First-principles data

* LaNiGe3 (#107): r2SCAN modulus of elasticity in shear 52.1 GPa, tensile modulus 133 GPa, ν 0.28, mass density 7.34 g/cm³, bulk modulus 98.8 GPa, universal anisotropic index 0.04